RPBE + dilute-defect thermodynamics run on AlZr3 in Pm-3m, Zr excess of 0.2 at.% (remark: the same calculation in r2SCAN missed its lab check on diffusion in compounds; a lower path may exist) finished: Q2V,eff at 300 °C (E_f,2V + Em,2V) = 5.20 eV